{"compound": "HfNbS4", "system": "free-standing 2D crystal, in-plane strain: -2%, biaxial", "method": "GGA-PBE", "density of states within about 0.2 eV of the Fermi level [states/eV per atom]": 0.337}
{"compound": "ZrTi3Si4", "space_group": "Pmmm", "method": "GGA-PBE", "density of states within about 0.2 eV of the Fermi level [states/eV per atom]": 0.575}
{"compound": "C5Mo3Ta2", "space_group": "P-6m2, No. 187", "method": "revTPSS", "density of states within about 0.2 eV of the Fermi level [states/eV per atom]": 0.420}
{"compound": "WMo", "space_group": "Cmme", "system": "+0.8% biaxial strain in the (001) plane", "method": "DFT-LDA", "density of states within about 0.2 eV of the Fermi level [states/eV per atom]": 0.558, "energy relative to the unstrained cell [meV/atom]": 3.211, "mean in-plane stress, positive in tension [GPa]": 4.023}
{"compound": "Se8VWZr2", "system": "free-standing 2D crystal", "method": "GGA-PBE", "remark": "doubtful: the average over energy may be far from the value at the Fermi level itself, and can even change the other way", "density of states within about 0.2 eV of the Fermi level [states/eV per atom]": 0.590}
{"compound": "CHfSiSn", "space_group": "P3m1, No. 156", "system": "in the unit cell of GeSiCSn", "method": "rSCAN", "density of states within about 0.2 eV of the Fermi level [states/eV per atom]": 0.152, "mean Fermi velocity [10⁵ m/s]": 6.043}
{"compound": "CN3Ta2Ti2", "space_group": "Pmm2, No. 25", "system": "in the unit cell of Hf2Ti2CN3", "method": "rSCAN", "density of states within about 0.2 eV of the Fermi level [states/eV per atom]": 0.419}
{"compound": "In5Sn", "space_group": "R32", "method": "DFT-LDA", "remark": "doubtful: the k-mesh, or the interpolation on it, may be too coarse", "density of states within about 0.2 eV of the Fermi level [states/eV per atom]": 0.489}
{"compound": "N5Ti4Zr", "space_group": "I4/m, No. 87", "method": "GGA-PBE", "density of states within about 0.2 eV of the Fermi level [states/eV per atom]": 0.430}
{"compound": "AuZr2", "space_group": "I4/mmm, No. 139", "method": "DFT-LDA", "remark": "doubtful", "density of states within about 0.2 eV of the Fermi level [states/eV per atom]": 0.524, "mean Fermi velocity [10⁵ m/s]": 4.474}
{"compound": "C4Nb3Ta", "space_group": "Cmmm, No. 65", "system": "(001)-plane biaxial strain: +2%, cell clamped out of plane", "method": "GGA-PBE", "density of states within about 0.2 eV of the Fermi level [states/eV per atom]": 0.369, "energy relative to the unstrained cell [meV/atom]": 19.69, "mean in-plane stress, positive in tension [GPa]": 13.50}
{"compound": "S2Te2WZr", "space_group": "P-6m2, No. 187", "system": "+1.5% (0001) biaxial strain", "method": "r²SCAN", "density of states within about 0.2 eV of the Fermi level [states/eV per atom]": 0.470}
{"compound": "In3Sb", "space_group": "Pmm2, No. 25", "system": "-1.2% (100) biaxial strain", "method": "GGA-PBE", "remark": "doubtful", "density of states within about 0.2 eV of the Fermi level [states/eV per atom]": 0.468, "mean Fermi velocity [10⁵ m/s]": 7.368, "energy relative to the unstrained cell [meV/atom]": 1.929}
{"compound": "Cu2TaTi", "space_group": "Fm-3m, No. 225", "method": "revPBE", "density of states within about 0.2 eV of the Fermi level [states/eV per atom]": 1.189, "mean Fermi velocity [10⁵ m/s]": 1.965}
{"compound": "MoRu3", "space_group": "Imm2, No. 44", "system": "[001] axis strained by +1.5%, remaining dimensions unchanged", "method": "GGA-PBE", "density of states within about 0.2 eV of the Fermi level [states/eV per atom]": 0.866, "mean Fermi velocity [10⁵ m/s]": 4.854}
{"compound": "Ag3Cu3Sn2", "space_group": "Pm, No. 6", "method": "DFT-LDA", "density of states within about 0.2 eV of the Fermi level [states/eV per atom]": 0.290}
{"compound": "GePtSeTe", "space_group": "P4/mmm, No. 123", "method": "GGA-PBEsol", "remark": "doubtful", "density of states within about 0.2 eV of the Fermi level [states/eV per atom]": 0.381}
{"compound": "MoNbS4", "system": "free-standing 2D crystal, in-plane strain: +2%, biaxial", "method": "GFN1-xTB (tight binding)", "density of states within about 0.2 eV of the Fermi level [states/eV per atom]": 0.888, "energy relative to the unstrained cell [meV/atom]": 7.427, "mean in-plane stress, positive in tension [N/m]": 1.726}
{"compound": "BaCoHfO4", "space_group": "I4mm, No. 107", "method": "DFT-LDA", "density of states within about 0.2 eV of the Fermi level [states/eV per atom]": 0.376, "spin polarisation near the Fermi level [%]": -69.24, "largest spin moment on one atom [μB]": 1.254}
{"compound": "HfSe4Ti", "space_group": "Cmmm, No. 65", "system": "under uniaxial strain of +1.5% in the [100] direction", "method": "GGA-PBEsol", "density of states within about 0.2 eV of the Fermi level [states/eV per atom]": 0.148, "energy relative to the unstrained cell [meV/atom]": 2.266, "uniaxial stress, positive in tension [GPa]": 2.137}
{"compound": "B2 AgSc", "method": "GGA-PBE", "density of states within about 0.2 eV of the Fermi level [states/eV per atom]": 0.870, "mean Fermi velocity [10⁵ m/s]": 4.298, "shear modulus (Hill average) [GPa]": 28.13, "Young's modulus (Hill average) [GPa]": 75.63, "elastic constant C11 [GPa]": 100.7, "elastic constant C12 [GPa]": 71.09}
{"compound": "NbTa2", "space_group": "P-3m1, No. 164", "method": "r²SCAN", "density of states within about 0.2 eV of the Fermi level [states/eV per atom]": 1.177, "mean Fermi velocity [10⁵ m/s]": 5.131}
{"compound": "hcp La", "space_group": "P63/mmc", "system": "+2.4% uniaxial strain along [11-20]", "method": "r²SCAN+D3(BJ)", "density of states within about 0.2 eV of the Fermi level [states/eV per atom]": 1.839, "mean Fermi velocity [10⁵ m/s]": 3.667, "uniaxial stress, positive in tension [GPa]": 0.893}
{"compound": "zinc-blende GaBi", "space_group": "F-43m", "method": "AM05", "density of states within about 0.2 eV of the Fermi level [states/eV per atom]": 0.088}
{"compound": "MoNb2S8W", "system": "free-standing 2D crystal, in-plane strain: -0.5%, biaxial", "method": "GFN1-xTB (tight binding)", "density of states within about 0.2 eV of the Fermi level [states/eV per atom]": 0.733, "energy relative to the unstrained cell [meV/atom]": 0.382, "mean in-plane stress, positive in tension [N/m]": -0.497}
{"compound": "rutile IrO2", "system": "under uniaxial strain of -1% in the [001] direction", "method": "SCAN", "density of states within about 0.2 eV of the Fermi level [states/eV per atom]": 0.468, "energy relative to the unstrained cell [meV/atom]": 1.650, "uniaxial stress, positive in tension [GPa]": -5.130}
{"compound": "HfO4V", "space_group": "Cmmm, No. 65", "system": "(001)-plane biaxial strain: +3%, cell clamped out of plane", "method": "GGA-PBEsol", "density of states within about 0.2 eV of the Fermi level [states/eV per atom]": 0.645, "spin polarisation near the Fermi level [%]": 100, "largest spin moment on one atom [μB]": 1.045, "mean in-plane stress, positive in tension [GPa]": 12.05}
{"compound": "Ag4InMg3", "space_group": "R-3m, No. 166", "system": "+0.5% (0001) biaxial strain", "method": "vdW-DF2", "density of states within about 0.2 eV of the Fermi level [states/eV per atom]": 0.283}
{"compound": "GeSiSn2", "space_group": "Pmm2, No. 25", "system": "+2% (001) biaxial strain", "method": "GGA-PBE", "remark": "doubtful", "density of states within about 0.2 eV of the Fermi level [states/eV per atom]": 0.061}
{"compound": "KCoMnAs2", "space_group": "I-4m2", "method": "GGA-PBE", "remark": "doubtful", "density of states within about 0.2 eV of the Fermi level [states/eV per atom]": 0.372, "spin polarisation near the Fermi level [%]": -27.49, "largest spin moment on one atom [μB]": 2.212}
{"compound": "LaPd", "space_group": "Cmcm, No. 63", "method": "WC", "density of states within about 0.2 eV of the Fermi level [states/eV per atom]": 0.753, "mean Fermi velocity [10⁵ m/s]": 4.949}
{"compound": "PtCoB2", "space_group": "I-4m2", "system": "+1.5% biaxial strain in the (001) plane", "method": "GGA-PBEsol", "density of states within about 0.2 eV of the Fermi level [states/eV per atom]": 0.260}